When the (110) facet of Sc2RuSn [P4/mmm, tetragonal] (6.8 Å slab) is calculated with DFT (LDA), the WF is 4.23 eV.
When neutral O_i in AuGaTe2 [I-42d, tetragonal] (32-atom cell, chemical potentials of the pure elements) is calculated with r²SCAN+D3(BJ)-ATM, the defect formation energy is -1.00 eV.
We ran DFT-PBEsol on Nb2Si25C27 [I-4m2] (middle pair) and found that its E(pair) − E(isolated defects) is -0.066 eV.
We ran r²SCAN+SOC on neutral V_Lu in Ra2LuMoO6 [Fm-3m, cubic] (40-atom cell, chemical potentials of the pure elements) and found that its defect formation energy is 5.13 eV.